Simulation summary

SrAu2Ga2 [Fddd, No. 70]; LAK (remark: doubtful: it includes the strain energy of another functional's geometry); formation energy: -0.5 eV per atom
Pb5Sn2Se2Te5 [R3m, No. 160]; PBEsol (remark: doubtful: the gap is so narrow that the bands may be inverted); hole mass (harmonic mean over directions): 0.085 m_e
Cr3Ge [Fm-3m]; HSE06; net magnetic moment: 0.5 μB per atom
YCrNi6 [P4/mmm, No. 123]; N12; net magnetic moment: 0.2 μB per atom
Mg2PbCl6 [P-31m, No. 162]; r²SCAN; mean electron effective mass: 0.89 electron masses
MgTe [F-43m, No. 216], +1% biaxial strain in the (110) plane, other dimensions held; PBEsol; static dielectric constant: 8 [experiment: unstrained MgTe (β, wurtzite, P63mc): static permittivity = 6.1]
Ta6Mo [I4/mmm, No. 139], at 6 GPa; WC; volume: 17 Å³ per atom
Cu2InGaS4 [I-42m]; r²SCAN; volume: 20 Å³ per atom
USn [Pm-3m, No. 221]; PBEsol (remark: without LO-TO splitting); highest zone-center phonon frequency: 132 cm⁻¹
C4H16B5NO11 [P1]; HSE06+D3; lattice constant a: 8.882 Å; lattice constant b: 9.369 Å; lattice constant c: 9.677 Å; density: 1.508 g/cm³; mean distance to the nearest neighbour: 1.149 Å; shortest distance from B to its first shell of neighbours: 1.352 Å
Na9AsTe3 [Pm-3m, No. 221]; PET-OMat-S (machine-learned potential); volume: 30 Å³ per atom
Ba4PtSeI2 [P2/m, No. 10]; r²SCAN; volume: 41 Å³ per atom